DFT results

* a 5-layer stack of WS2 in AbA BcB CbC BcB CbC stacking, sites lettered from the bottom, anions in capitals: optB86b-vdW (remark: not checked against measurements) in-plane lattice constant held at the single-layer value 3.168 angstrom, interlayer binding energy Eb per interface 25.33 meV/Å^2, electrostatic potential difference (vacuum above minus vacuum below) -57.7 mV, vertical electric polarisation P_2D (upwards taken as positive) -0.511 pC/m
* β-silicon nitride, complex of a substitutional C impurity at the Si site and a missing N atom, charge +1, Cs symmetry, local vibrational mode: the 2nd highest of 2: r2SCAN fractional contribution of the defect's carbon atom to the kinetic energy of the mode 0.61, kinetic energy distribution (KED) fraction for the more strongly contributing of 2 N atoms located 1.40 Å from the defect C 0.10, mode kinetic energy fraction on N at 1.40 Å from the defect C atom (lower value of 2 such neighbors) 0.10, squared amplitude of the normalised mass-weighted eigenvector on one N atom at a distance of 1.38 Å from the defect C 0.04, angle between the c axis and the displacement of the defect C atom 1 deg
* unmodified gold (111), ordered monolayer of the alkyne C10H18 (R-C≡CH → RCC* + ½ H2, R = octyl): BEEF-vdW on rev-vdW-DF2 geometries (remark: this kind of calculation missed its lab check; without the herringbone reconstruction) optimal packing density among 3.92, 4.58 and 5.49 (lowest energy per molecule) 4.58 molecules/nm²
* freestanding (0001)-oriented α-Ga₂O₃ (corundum structure, R3̄c) film 6 cation layers thick, indexed with a = 5.0 Å, b = 5.0 Å, c = 13.4 Å, no adsorbates: r²SCAN+rVV10 (remark: not checked against measurements) cation Bader charge averaged over cation layer 1 on both sides (layer 1 = outermost) 1.91 e, cation Bader charge averaged over cation layer 2 on both sides (layer 1 = outermost) 1.98 e, cation Bader charge averaged over cation layer 3 on both sides (layer 1 = outermost) 1.97 e
* p(2×2) asymmetric-dimer reconstruction of clean Si(100), Si atom (bonded to O and 3 C) of intact adsorbed SiMe3(OMe), surface coverage 0.85 nm⁻²: HSE06 ΔSCF on r²SCAN+rVV10 geometries (remark: its lab check passed, but had no case like this; at best metastable, as a reacted form is lower) Si 2p3/2 core-level binding energy (CLBE, from the surface's pre-adsorption vacuum level, aligned to one measured peak) 107.09 eV, silicon 2p3/2 core-electron binding energy shift (ΔCEBE) from the same level in the substrate 2.80 eV
* non-crystalline Ga-Zn oxide of metal composition Ga:Zn = 1:1, O atom (bonded to 1 Ga and 3 Zn; 2.93 Å from the defect) at interstitial H (charge -1; as H on metal; nearest metals Zn at 1.7 Å, Zn at 1.9 Å, Zn at 2.3 Å, Zn at 2.8 Å and Zn at 3.0 Å): r2SCAN (remark: such values missed their lab check; a learned potential made the glass; usually not the lowest form at this charge; includes a lasting rearrangement of the glass) ¹⁷O quadrupole coupling constant (C_Q) 2.34 MHz, EFG asymmetry parameter η 0.49
* reaction Ni(CH3C(CH2)CH3)(tmeda)Cl* → Ni(tmeda)Cl* + CH3C(CH2)CH3* on Al/Ni-terminated NiAl(110), tmeda: tetramethylethylenediamine: r²SCAN+rVV10//rev-vdW-DF2 (remark: this method puts whole depositions too far uphill) energy change of the surface reaction, each species adsorbed on its own -0.77 eV
* bare (0001) surface of α-Al₂O₃, ordered monolayer of the phosphonic acid C6H6F9O3P (R-PO(OH)2 → RPO3H* + H*, R = 1H,1H,2H,2H-perfluorohexyl, H* on a surface anion), molecules packed at 2.04 per nm², 2 to a cell: r²SCAN+rVV10 on rev-vdW-DF2 geometries (remark: this kind of calculation missed its lab check; such changes were mostly too negative; protons moved, so the layer isn't quite the equation's product; includes a rearrangement of the surface) ΔWF upon coating (vacuum-level offset, band bending not included) 0.37 eV
* a-InGaZnO₄ obtained at a quenching rate of 3 K ps⁻¹, H atom (of a hydroxyl; nearest O at 0.970 and 2.15 Å; its O has Zn at 2.13 Å (which has 5 O), In at 2.21 Å (5 O), In at 2.49 Å (6 O)) at interstitial H (charge +1; as a hydroxyl; nearest metals Zn at 2.4 Å, Zn at 2.5 Å, In at 2.6 Å, In at 2.8 Å and Ga at 3.3 Å): HSE06 on r²SCAN geometries (remark: such values missed their lab check, which had only other elements; a learned potential made the glass) electric quadrupole coupling constant C_Q of the ²H nucleus 0.293 MHz, EFG asymmetry parameter η 0.02
* dissociation of adsorbed TiBr₄ into TiBr₃* and Br* on Si-terminated C54 TiSi₂(111): rev-vdW-DF2 (remark: this method puts whole depositions too far uphill) energy change of the surface reaction, each species adsorbed on its own -0.23 eV
* amorphous InGaZnO_x (In/Ga/Zn molar ratio 1/3/6), Ga atom (bonded to 4 O at 1.79 to 1.89 Å), melt-quench model no. 1, without defects: r²SCAN with semicore states (remark: such values missed their lab check; a learned potential made the glass) ⁷¹Ga C_Q 17.3 MHz
* a-HfO₂ (6.7 OH/nm²), reaction O-H* + Hf(MeCp)2Me2 → O-Hf(MeCp)Me2* + MeCpH (Hf(MeCp)2Me2 = dimethylbis(methylcyclopentadienyl)hafnium) at a full inhibitor layer of butanethiol (bound by BuSH + OH* → C4H9S* + H2O; 3.3 per nm²), less one molecule per cell,, simulation cell cross-section 1.19 nm²: r²SCAN+rVV10 (remark: not checked against measurements; an unconfirmed saddle; one patch of a glass that a learned potential made) apparent activation energy relative to the separated reactants 0.42 eV, ΔE‡ (from the adsorbed state) 1.29 eV, inhibitor-induced shift in transition-state energy (inhibited minus uninhibited surface, each at its best site) 0.47 eV
* TiAl3 (I4/mmm), In on Ti's site: PBEsol on r²SCAN geometries (remark: not checked against measurements) solution energy of In relative to bulk In and bulk Ti 2.94 eV
* a 4-atom Mo cluster on α-cristobalite SiO2(101) with 4.9 F per nm², unreacted with the surface: r²SCAN+rVV10 (remark: this method missed its lab check; rests on an intact structure that is metastable against reacting with the surface; the flat form isn't level) energy of the heaped or upright form less the flat-lying form -0.49 eV
* amorphous InGaZnO_x (In/Ga/Zn molar ratio 1/3/2), Ga atom (bonded to 4 O; 2.64 Å from the defect) at interstitial H (charge -1; as a hydroxyl; nearest metals Ga at 2.5 Å, Zn at 2.5 Å, Ga at 2.6 Å, In at 3.0 Å and Zn at 3.4 Å): r2SCAN (remark: not checked against measurements; a learned potential made the glass; metals trap two of the electrons, and in HSE06 such forms are almost never as stable as charge +1; without the cell's charged background, about 0.2 eV higher per unit of positive charge; with the core hole its sign may differ) ΔEB(Ga 1s, initial state) with respect to the pristine-film Ga average 0.03 eV, defect-induced initial-state shift in the Ga 1s binding energy of the same atom 0.08 eV
* cobalt monosilicide (CoSi) (P2₁3), unsupported nanowire of diameter 0.42 nm with its axis along [110], made, Co₄Si₄ per period, 8 atoms in total: r2SCAN (remark: partly reconstructed from the ideal cut; magnetic here, unlike the bulk, perhaps spuriously) average change in bond distances from the unrelaxed bulk cut to the optimized geometry 0.7 %, greatest width of the nanowire between atomic centres 3.2 angstrom